Computed values

Formula, Space group, Functional, Bulk modulus [GPa]
C₁₈H₁₀F₁₂I₂N₂, P1̄, r²SCAN+rVV10, 14
Fe₂Pd₈Bi, C2/m, r²SCAN, 156
HfTiMnIn, P4mm, r²SCAN, 94
Hf₂TiNiRh₂Al₃, Amm2, r²SCAN, 164
Pt5AlGe, P4/mmm, r²SCAN, 222
La₂CuGa₇, P4mm, r²SCAN, 80
Sn₅AsSe₄, I4/m, r²SCAN+rVV10, 57
Tl2ZrSe3, P21/m, r²SCAN+rVV10, 35
MgInGaSe₄, I4̄, r²SCAN+rVV10, 37
CuFeF₅, P1̄, r²SCAN+U, 43
Ti₂TaMn₃, P4/mmm, r²SCAN, 138
Ba₂Ca₆Rh, Fm3̄m, r²SCAN, 15
Co₃Ga₂Ge, Cmmm, r²SCAN, 186
TiPt₆Sn, P4/mmm, r²SCAN, 234
Sc₆MnZn₅, Immm, r²SCAN, 77
YTiZn₂, P4/mmm, r²SCAN, 83